Q: What does BEEF-vdW give for C6 Si2 Ta3 W1 (space group P3m1, trigonal)?
A: The formation enthalpy is 0.13 eV per atom.

Task: estimate the HSE06 result for Al2 Bi1 In1 P2 (space group Imm2, orthorhombic).
Answer: formation enthalpy -0.33 eV per atom

Q: What does RPA@PBEsol give for Cu1 Hf1 Mn2 (space group P4/mmm, tetragonal) (remark: doubtful: it includes the strain energy of another functional's geometry)?
A: The formation enthalpy is 0.10 eV per atom.

Task: estimate the optB86b-vdW result for InGa2B3As6 (space group P3m1) (remark: doubtful: it includes the strain energy of another functional's geometry).
Answer: formation enthalpy 0.13 eV per atom

Task: estimate the TPSS result for Lu1 Na1 Te2 (space group P-6m2, hexagonal) (remark: doubtful: it includes the strain energy of another functional's geometry).
Answer: formation enthalpy -1.10 eV per atom

Task: estimate the rVV10 result for Hf2 Pt1 S8 Ta1 (space group P3m1, trigonal).
Answer: formation enthalpy -1.23 eV per atom

Q: What does MS0 give for Hf8 Pd1 Ru3 (space group P4/mmm, tetragonal)?
A: The formation enthalpy is -0.54 eV per atom.

Q: What does HSE06 give for Ag1 Co1 Sn6 (space group R-3, rhombohedral)?
A: The formation enthalpy is 0.19 eV per atom.

Q: What does HSE06 give for ordered AlP0.8As0.2 (space group R-3m, rhombohedral) (remark: doubtful: it includes the strain energy of another functional's geometry)?
A: The formation enthalpy is -0.36 eV per atom.

Q: What does optB86b-vdW give for Co5 Mo1 (space group Cmmm, orthorhombic) (remark: doubtful: it includes the strain energy of another functional's geometry)?
A: The formation enthalpy is 0.04 eV per atom.

Task: estimate the vdW-DF-C09 result for Fe7 Ni1 (space group Cmmm, orthorhombic) (remark: doubtful: it includes the strain energy of another functional's geometry).
Answer: formation enthalpy 0.01 eV per atom

Q: What does SevenNet-0 (machine-learned potential) give for MAX-phase Zr2InN?
A: The formation enthalpy is -1.09 eV per atom.

Q: What does r2SCAN give for K1 S2 Sc1 (space group P6_3/mmc, hexagonal)?
A: The formation enthalpy is -2.06 eV per atom.

Q: What does LDA give for Mg2PbSnSe4 (space group Pmm2) (remark: doubtful: it includes the strain energy of another functional's geometry)?
A: The formation enthalpy is -0.83 eV per atom.

Q: What does SCAN+rVV10 give for Ge1 Sb3 (space group R-3m, rhombohedral)?
A: The formation enthalpy is 0.10 eV per atom.

Q: What does MS-B86bl give for rhombohedral BaTiO3?
A: The formation enthalpy is -3.05 eV per atom.
Experiment gives BaTiO3 (P4mm) a formation enthalpy of -1653 kJ/mol (298 K).